DFT results

The etch step (*O)2Si(OH)2 + H2O(g) → (*O)Si(OH)3 + *OH (H2O breaking the Si-O back bond, with a neighbouring group of the surface as the proton's relay; once the site has reacted with 1 H2O) on OH-terminated amorphous SiO2 (4.1 OH nm⁻²) (Si site, reactant r(Si-O) = 1.61, 1.63, 1.63, 1.63 Å, rupture of the 1.63 Å bond, A_cell = 1.45 nm²) was studied in HSE06-D3(BJ)//r2SCAN+rVV10 (remark: r2SCAN+rVV10 missed its lab check on barriers; one patch of a glass that a learned potential made; one site of one small amorphous model; the surface is metastable, as it has a lower form), where its E_act (adsorbed reactants → TS) equals 1.97 eV, its saddle-point energy relative to the separated-reactant asymptote equals 1.27 eV and its backward activation energy Ea,b equals 1.53 eV.